Simulation summary

formula & symmetry & case & theory & remark & result \\
\hline
clean (0001)-oriented α-Al$_{2}$O$_{3}$ surface & - & F atom (bonded to S, and to Al of the surface) of intact adsorbed SF4, surface coverage 0.73 nm⁻² & r²SCAN on r²SCAN+rVV10 geometries & partly dissociated, with a bond stretched by over 18%; at best metastable, as a reacted form is lower; less sure, as electrons probably drifted into a level that the hole pulls down & Bader charge of F with the core hole (hole charge included) 0.00 e; Bader electron gain ΔN of the adsorbate in response to core ionization (overestimates the transferred charge) 0.34 \\
α-cristobalite SiO$_{2}$(101) at a hydroxyl coverage of 4.9 nm⁻² (one OH per silanol Si) & - & reaction B-O-H* + ZrCl4 → B-O-ZrCl3* + HCl (next cycle's ligand exchange; following O-H* + BCl3 → O-BCl2* + HCl and then O-BCl2* + H2O → O-BCl(OH)* + HCl and then O-BCl(OH)* + H2O → O-B(OH)2* + HCl; the grafted B is bonded to one O of the surface), periodic cell with a 1.63 nm² cross section & transition-state theory on RPBE//r²SCAN+rVV10 & r2SCAN+rVV10 missed its lab check on barriers & log10 of the pseudo-first-order rate constant (s⁻¹) for reaction of a free site with the gas at 1 Torr and 200 °C -7.4; log10 of the pseudo-first-order rate constant (s⁻¹) for reaction of a free site with the gas at 1 Torr and 300 °C -6.0; log10 of the pseudo-first-order rate constant (s⁻¹) for reaction of a free site with the gas at 1 Torr and 400 °C -5.0 \\
Ge(100)-(2×1), with one SH and one H on each dimer, and every SH on the same side of the row & - & band of the Hf-Cl stretch of Cl bonded to Hf (the higher in wavenumber of 2 such; one mode per cell) at the reacting site after the step S-H* + HfCl4 → S-HfCl3* + HCl, 1.3 nm² cell & PBEsol & the product may have lower forms & harmonic vibrational frequency 394 cm-1 \\
(100)-oriented anatase TiO$_{2}$/ZrO$_{2}$ superlattice & - & 2/2 SL, fully relaxed, P2/c, a, b, c as in undistorted anatase & PBEsol on r²SCAN+rVV10 geometries & this method missed its lab check & clamped-ion permittivity ε$_{∞}$,a 5.63; high-frequency dielectric constant along b 5.34; cc component of the high-frequency dielectric tensor ε$_{∞}$ 5.16 \\
hydroxylated anatase TiO$_{2}$(001) at a terminal OH coverage of 4.7 nm⁻² & - & Al atom (bonded to 2 C and Cl, and to O of the surface) of intact adsorbed AlMe2Cl, surface coverage 0.78 nm⁻² & r²SCAN+rVV10 & the real surface's full reconstruction is left out; at best metastable, as a reacted form is lower & r(Al-C) 1.96 Å; r(Al-Cl) 2.20 Å; interatomic distance of the Al-O bond (adsorbate to substrate) 1.88 Å; perpendicular height above the outermost heavy atom of the adsorbate-free substrate 1.8 Å \\
a Ge vacancy near the interface of SiO2 on Si0.75Ge0.25(110) strained to Si & - & 8.7 Å into the Si0.75Ge0.25 from interface 1, at a site bonded to 2 Ge + 2 Si & HSE06 & one site in one model; one charge is only metastable; this method missed its lab check & optical (vertical) defect level for charge +1 → 0, referenced to the valence band edge of Si$_{0.75}$Ge$_{0.25}$ 0.15 eV; relaxation energy after the vertical transition from charge +1 to 0 0.33 eV; optical (vertical) defect level for charge 0 → +1, referenced to the valence band edge of Si$_{0.75}$Ge$_{0.25}$ -0.44 eV; relaxation energy after the vertical transition from charge 0 to +1 0.27 eV; ΔQ = (Σ m$_{i}$ ΔR_i²)^½ between charge states +1 and 0 9.3 amu^½ Å \\
hafnium zirconate & Pc & (La$_\text{Hf}$–F$_\text{O}$) defect complex, ordered alloy, ground-state structure in each charge state & DD-r²SCAN & its two charges lie on unlike sites or axes; not checked against measurements & charge-state transition level (0/1-) referenced to the VBM 5.70 eV; ∂(ε(0/-1) − E$_{VBM}$)/∂P 18 meV/GPa; ∂(E$_{CBM}$ − ε(0/-1))/∂P -5 meV/GPa \\
first intermediate of Si-N bond cleavage by HF$_{2}$⁻ in the silicon nitride cluster model Si(NHSiH$_{3}$)(OH)$_{2}$-NHSiH$_{3}$ in aqueous solution & - & 3 further explicit waters, etchant at 1 mol/L, associative path; at this point: adduct & B3LYP-D4/C-PCM & - & Si–N distance to the leaving group 1.737 Å; Si–F distance to the incoming group 1.787 Å; new bond–leaving group bond angle 88 degrees \\
SiH$_{3}$N(CH$_{3}$)$_{2}$* → SiH$_{2}$N(CH$_{3}$)$_{2}$* + H*, Co/Si-terminated CoSi(100), 3.2 Me-amd nm⁻² precoverage & - & 1.56 nm² cell, Me-amd: N,N'-dimethylacetamidinate & optB88-vdW//rev-vdW-DF2 & the same calculation in rev-vdW-DF2 missed its lab check on clean surfaces' barriers; it may split as it lands; the layer has a lower arrangement that the search missed & activation energy from the adsorbed reactant 0.21 eV \\
aqueous cleavage of the Si-O bond of Si-OH at a corner of the cube Si8O12, whose other corners bear H (a cluster model of SiO2) by acid hydrolysis with H3O⁺ & - & 3 added explicit waters, c(etchant) = 1 mol/L, along the associative path & LC-ωPBE-D3(BJ)/SMD//B3LYP-D4 & this method missed its lab check; probably too high, as the hydronium must stay beside the bond & free energy of the pre-reaction complex with respect to the isolated reactants at 25 °C 34.9 kJ mol⁻¹; ΔG$_{TS1}$ vs. isolated reactants (Si–O bond making plus 2 H transfers, T = 25 °C) 88.3 kJ mol⁻¹; Gibbs energy of the addition intermediate at 25 °C measured from the isolated reactants 82.4 kJ mol⁻¹; Gibbs energy change from the separated reactants to transition state 2 (Si–O bond scission accompanied by 2 hydrogen transfers) at 25 °C 92.5 kJ mol⁻¹; Gibbs free energy change from the separated reactants to the product complex at 25 °C 36.0 kJ mol⁻¹ \\
C interstitial near the nitrided SiO$_{2}$/4H-SiC interface on the polar faces & - & 5.6 Å into the amorphous SiO2 from interface 2, the C face, (000-1), of 4H-SiC against nitrided SiO2, bonded to 2 O + 1 Si at charge +2, bonded to 1 O + 2 Si at charge -2 & TASK & one site in one model; includes a wider rearrangement of the stack; its rebonding leaves an atom further out short of a bond; involves a charge that breaks a bond of the interface's own; the defect moves or rebonds away from this site; not converged with the cell's size; the same calculation in HSE06 missed its lab check & position of the 0/-1 charge transition level relative to the valence-band maximum of 4H-SiC 1.21 eV \\
H$_{2}$O adsorbed on silicon-terminated RhSi(011) with the MnP structure (lattice axes b < a < c) and a precoverage of 12.6 Si per nm² & - & simulation cell of 1.58 nm² in the surface plane & optB88-vdW//rev-vdW-DF2 & the same calculation in rev-vdW-DF2 missed its lab check on clean surfaces; the surface itself rearranges; the layer rearranges into a higher form than its reference, and a lower one may exist; the search may have missed a lower arrangement of the layer & binding energy to the surface (negative if bound) -0.45 eV; ΔE$_{ads}$ relative to the clean surface (positive = weaker adsorption) 0.18 eV \\
reconstructed bare monoclinic HfO$_{2}$(001) with 0.9 nm⁻² of O sites then each taken by 2 Cl & - & recoil ejection of HfCl from the surface, HfCl launched outward along the surface normal with 20.65 eV, all its atoms at one velocity, 4 Hf-O surface bonds, Hf 1.77 Å below the highest atom, 1.06 nm² cell at 0 K, single run, the outgoing fragment being the kicked atoms with any ligands still hanging on, minus any that broke away & r²SCAN molecular dynamics & may be off, as the trajectory didn't conserve energy well & backward pull on the departing fragment at 13.51 fs 5.59 eV/Å; backward pull on the departing fragment at 26.5 fs 5.90 eV/Å; backward pull on the departing fragment at 39.99 fs 6.08 eV/Å; backward pull on the departing fragment at 53.78 fs 5.74 eV/Å; backward pull on the departing fragment at 73.38 fs 4.74 eV/Å; backward pull on the departing fragment at 93.4 fs 1.99 eV/Å \\
Mo-doped Σ3 (112)[1$\bar{1}$0] symmetric tilt grain boundary of fcc Cu & - & one solute per 0.63 nm² of boundary area & PBEsol & only its sign in r2SCAN was checked against measurements & solute-induced change in the work of separation per solute atom in the Rice-Wang model, solute staying where cleavage leaves it (negative = embrittling) 0.77 eV \\
reaction H2* → 2 H* on Si-terminated TaSi2(10-12) precovered with 15.7 H per nm² & - & simulation cell of 1.53 nm² in the surface plane & harmonic transition-state theory on r²SCAN+rVV10//rev-vdW-DF2 & the same calculation in rev-vdW-DF2 missed its lab check on clean surfaces' barriers; the surface itself rearranges; the layer rearranges into a lower form than its reference; the layer has a lower arrangement that the search missed; counts from the reactant's rearranged layer; the search may have missed a lower arrangement of the layer; DFT didn't follow the whole path & log10 of the forward rate constant in s⁻¹ at 200 °C -0.7; log10 of the forward rate constant in s⁻¹ at 300 °C 1.0; log10 of the forward rate constant in s⁻¹ at 400 °C 2.3 \\
F at the Cu(111)/Ta-terminated rock-salt TaN(111) coincidence interface & - & substitutional at the Cu site under greatest compression, 0.72 nm² per solute, 13:9 supercell matching, rotation 13.9°, in-plane strain in TaN of -2.3% and -2.3% & r2SCAN & not checked against measurements; an idealized interface, with no sites tried inside the TaN; the partner has distorted & energy change on moving the solute from a substitutional site in bulk Cu to the segregation site -1.38 eV \\
amorphous ternary oxide containing indium and gallium in a mole ratio of 1 to 5 & - & O atom (bonded to 3 Ga; 3.12 Å from the defect) at an O vacancy (charge 0; the missing O was bonded to 3 Ga; nearest metals Ga at 1.5 Å, Ga at 1.6 Å, Ga at 2.3 Å, In at 3.5 Å and Ga at 3.7 Å) & HSE06 on r²SCAN geometries & such values missed their lab check; a learned potential made the glass & oxygen-17 quadrupolar coupling C_Q 6.23 MHz \\
ZnF$_{2}$ surface with (110) orientation & - & ligand transfer F* + AlCl2(CH3) → Cl* + AlFCl(CH3), which hands Cl to a top Zn atom (originally bonded to 5 F), lateral cell area of 1.65 nm² & r²SCAN+rVV10 & - & zero-point correction to the adsorption energy before reaction 0.04 eV; ΔE$_{ZPE}$ for the reaction, from isolated reactants to isolated products 0.00 eV \\
cubic gallium(III) antimonide & - & (H$_\text{i}$–Ga$_\text{Sb}$) defect complex, charge -1, atom: Ga with 1 H at 1.71 Å and 3 Ga at 2.42 Å, part of the defect & HSE06 ΔSCF on r²SCAN geometries & such values missed their lab check, which had only other elements; one k-point can split like atoms by about 0.3 eV & Ga 2p core-level shift relative to the perfect crystal -1.06 eV \\
surface reaction CH$_{3}$CH$_{2}$CH_ads → CH$_{3}$CH$_{2}$C_ads + H_ads on Ti$_{5}$Si$_{3}$(0001), Si/Ti termination & - & - & optB88-vdW//rev-vdW-DF2 & the same calculation in rev-vdW-DF2 missed its lab check; the program warned about an electronic state & activation energy from the adsorbed reactant 0.50 eV \\
amorphous ternary oxide containing indium and gallium in a mole ratio of 1 to 1 & - & 17 O atoms (those within 4 Å of the defect) at an O vacancy with one H 2.1 Å away (charge -1; as H on metal; the missing O was bonded to 1 In and 2 Ga; the metals nearest to the vacant site are Ga at 1.4 Å, In at 1.7 Å, Ga at 2.5 Å, Ga at 3.4 Å and Ga at 3.4 Å) & r2SCAN & not checked against measurements; a learned potential made the glass; the structure isn't a minimum in HSE06; metals trap two of the electrons, and in HSE06 such forms are almost never as stable as charge +1; without the cell's charged background, about 0.2 eV higher per unit of positive charge & average initial-state O 1s BE shift vs. the same atoms in the defect-free cell -0.21 eV \\
gas-phase oxygen atom transfer reaction IrCl(CO)$_{2}$ + N$_{2}$O → IrOCl(CO)$_{2}$ + N$_{2}$ & - & - & r²SCAN-D4//ωB97X-D3(BJ) & the same calculation in ωB97M-V missed its lab check on transition metals' reaction enthalpies; a ground state's spin is unsure; strong spin-orbit coupling is left out & heat of reaction ΔH at 298 K -42.9 kJ mol⁻¹ \\
dimerized Si(100) (2×1) with a single F chemisorbed on every dimer atom & - & one impact of a neutral 25 eV Kr atom, normal incidence at 0 K, aimed 0.1 Å off the highest Si, the path missing an F 1.5 Å above the top by 0.59 Å and a top-level Si by 0.10 Å & r²SCAN molecular dynamics & one trajectory, not a mean & E$_{kin}$ of the remaining atoms at the final time step (597 fs) 4.23 eV; potential energy change at the end of the simulation (597 fs) 10.15 eV; energy extracted by the damping forces emulating the rest of the solid over the whole 597 fs run 9.55 eV \\
diffusive transport of hydrogen along the Σ5[001](310) symmetric tilt GB in tungsten (bcc) & - & - & PBEsol & the same calculation in r2SCAN missed its lab check & E(substitutional H) − E(most stable H state there) 2.20 eV; interstitial H energy relative to the most stable H site there 0.00 eV \\